DFT results

Pt$_{4}$Ge$_{2}$Bi$_{3}$ in C2/m by r²SCAN → d$_{NN}$(Pt–Ge) 2.49 Å, d$_{NN}$(Pt–Bi) 2.81 Å
HSeF in P1 by r²SCAN+rVV10 → lightness (L*) 65, CIELAB red-green coordinate a* 3, CIELAB b* 8, CIELAB chroma 8
FrTaBr$_{6}$ in C2/c by r²SCAN+rVV10 shifted to the HSE06 gap → photon energy hν at the 1 per micron onset of direct absorption 3.08 eV, computed E$_{onset}$ − E$_{g}$ 0.11 eV, photon energy hν at the 10 per micron onset of direct absorption 3.15 eV, 589 nm absorption coefficient due to k-conserving transitions 0.00 per μm, theoretical maximum power conversion efficiency of a 0.5 μm thick solar cell from direct absorption 3.6 %
C8H10CdClN5O2S2 in P21, #4 by r²SCAN+rVV10 → stiffness matrix element C$_{11}$ 30.7 GPa, stiffness matrix element C$_{12}$ 20.2 GPa, stiffness matrix element C$_{13}$ 14.5 GPa, stiffness matrix element C$_{22}$ 36.5 GPa, stiffness matrix element C$_{23}$ 11.7 GPa, stiffness matrix element C$_{33}$ 26.1 GPa
YSc5Cu6 in Immm by r²SCAN → ε$_{2}$ at 0.5 eV excluding the intraband (Drude) term 86, ε$_{2}$ at 0.75 eV excluding the intraband (Drude) term 42, ε$_{2}$ at 1 eV excluding the intraband (Drude) term 16, ε$_{2}$ at 1.25 eV excluding the intraband (Drude) term 8.2, ε$_{2}$ at 1.5 eV excluding the intraband (Drude) term 6.4, ε$_{2}$ at 2 eV excluding the intraband (Drude) term 7.9
CrNiSi in P$\bar{6}$2m by r²SCAN → g(E$_{F}$) 0.38 per eV per atom
CuAsS$_{2}$ in Pnma by r²SCAN+rVV10 → K$_{0}$ 46 GPa
V$_{3}$WFe$_{2}$ in Cmmm by r²SCAN → magnetic moment per atom 0.25 μB/atom
Ta$_{3}$Nb$_{2}$W$_{4}$ in C2/m by r²SCAN → K$_{0}$ 242 GPa
YPd5Sn2 in Immm by r²SCAN → optical absorption per unit volume of a small spherical particle in water between 400 and 700 nm 17 μm²/μm³, optical absorption per unit volume of a small spherical particle in water between 700 and 1350 nm 6.2 μm²/μm³
Li$_{4}$CeNp$_{3}$S$_{8}$ in R$\bar{3}$m by r²SCAN → conduction-band effective mass 0.43 m_e
C$_{16}$H$_{8}$S$_{3}$ in Pmn2$_{1}$ by r²SCAN+rVV10 → stiffness matrix element C$_{44}$ 7.3 GPa, stiffness matrix element C$_{55}$ 1.9 GPa, stiffness matrix element C$_{66}$ 9.3 GPa
CuCr2O6 in P-1 by r²SCAN+U → number of electrons in occupied 3d states per Cu atom 9.2, band center ε_3d − E$_{VBM}$ of occupied Cu states -3.81 eV, number of electrons in occupied 3d states per Cr atom 3.9, band center ε_3d − E$_{VBM}$ of occupied Cr states -4.48 eV, number of electrons in occupied 2p states per O atom 4.8, band center ε_2p − E$_{VBM}$ of occupied O states -3.96 eV
Cs6NiSi2S8 in P-1 by r²SCAN+rVV10 shifted to the HSE06 gap → static index of refraction (electronic only) 1.87, high-frequency dielectric constant ε$_{∞}$ 3.51, index of refraction n for 589 nm light 1.92, long-wavelength birefringence 0.102, optical anisotropy Δn (589 nm) 0.119, Abbe number 26
Gd$_{3}$CuGeS$_{7}$ in P6$_{3}$ by r²SCAN shifted to the HSE06 gap → static index of refraction (electronic only) 2.60, high-frequency dielectric constant ε$_{∞}$ 6.75, index of refraction n for 589 nm light 2.76, long-wavelength birefringence 0.061, optical anisotropy Δn (589 nm) 0.083, Abbe number 12
Ca$_{2}$PtSb in P2$_{1}$/m by r²SCAN+rVV10 → heat of formation -0.98 eV/atom
HfPd$_{9}$In$_{2}$ in P4/mmm by r²SCAN → stiffness matrix element C$_{11}$ 214 GPa, stiffness matrix element C$_{12}$ 149 GPa, stiffness matrix element C$_{13}$ 145 GPa, stiffness matrix element C$_{33}$ 206 GPa, stiffness matrix element C$_{44}$ 83.6 GPa, stiffness matrix element C$_{66}$ 83.9 GPa
C$_{12}$H$_{12}$ClNO$_{5}$ in P2$_{1}$ by r²SCAN+SOC → electronic band gap at the r2SCAN+SOC level 3.74 eV
Ba$_{2}$GdInSe$_{5}$ in Cmc2$_{1}$ by r²SCAN+rVV10 → mean combined spin moment of each Gd atom and the polarization it induces 7 μ_B
Mg3Au4Al4 in Immm by r²SCAN → principal EFG component V$_{zz}$ at the Al site -1.04 ×10²¹ V/m², η of the EFG at Al 0.65, Al quadrupolar coupling constant C$_{Q}$ (absolute value) 3.69 MHz, frequency of the uppermost Al NQR line 1.04 MHz
LiIrF$_{6}$ in R$\bar{3}$ by r²SCAN → hole effective mass in the ab plane 48 m_e, c-axis hole effective mass 14 m_e
MnCoRhAl in F$\bar{4}$3m by r²SCAN → shear modulus G 95.5 GPa, Young's modulus of elasticity 241 GPa, Poisson's ratio (μ) 0.26, ρ 7.83 g/cm3, K 167 GPa, elastic anisotropy (universal index) 0.82
(NH$_{4}$)$_{2}$CrF$_{6}$ in P$\bar{3}$m1 by r²SCAN+U+rVV10 → heat of formation -1.52 eV/atom
La$_{2}$CuZn$_{4}$Al$_{3}$ in P$\bar{4}$m2 by r²SCAN → K$_{0}$ 79 GPa
CaMnTi8(PO4)12 in R-3 by r²SCAN+U → number of electrons in occupied 2p states per O atom 5.0, band center ε_2p − E$_{VBM}$ of occupied O states -3.13 eV
ScW$_{2}$Tc$_{3}$ in P4/mmm by r²SCAN → ε$_{2}$ at 0.5 eV excluding the intraband (Drude) term 67, ε$_{2}$ at 0.75 eV excluding the intraband (Drude) term 50, ε$_{2}$ at 1 eV excluding the intraband (Drude) term 31, ε$_{2}$ at 1.25 eV excluding the intraband (Drude) term 20, ε$_{2}$ at 1.5 eV excluding the intraband (Drude) term 23, ε$_{2}$ at 2 eV excluding the intraband (Drude) term 50
Lu$_{5}$Ir$_{2}$ in C2/c by r²SCAN → lightness (L*) 73, CIELAB red-green coordinate a* 1, CIELAB b* 1, CIELAB chroma 2
BaMg$_{2}$V$_{2}$O$_{8}$ in R$\bar{3}$ by r²SCAN shifted to the HSE06 gap → photon energy hν at the 1 per micron onset of direct absorption 5.41 eV, computed E$_{onset}$ − E$_{g}$ 0.08 eV, photon energy hν at the 10 per micron onset of direct absorption 5.43 eV, 589 nm absorption coefficient due to k-conserving transitions 0.00 per μm, theoretical maximum power conversion efficiency of a 0.5 μm thick solar cell from direct absorption 0.0 %
RbSn$_{4}$S$_{8}$ in C2/m by r²SCAN+rVV10 → ε$_{2}$ at 3 eV excluding the intraband (Drude) term 1.1, ε$_{2}$ at 5 eV excluding the intraband (Drude) term 6.7
CeZrSe$_{4}$ in C2/m by r²SCAN+rVV10 → m$_{e}$* along b 6.9 m_e, electron effective mass along a direction 6° from [001] 21 m_e
Ra$_{2}$CmSbO$_{6}$ in Fm$\bar{3}$m by r²SCAN → volume 16.1 A^3/atom
GaNbO$_{4}$ in I4$_{1}$md by r²SCAN → K$_{0}$ 222 GPa